Q: What does optB88-vdW//rev-vdW-DF2 give for CCHCHCHCCHCHC on O-precovered Rh(111) (6.0 O/nm²) (A = 1.01 nm²) (remark: the same calculation in rev-vdW-DF2 missed its lab check on clean surfaces; the layer rearranges into a higher form than its reference, and a lower one may exist)?
A: The change in adsorption energy from the clean surface (positive if weaker) is 1.60 eV.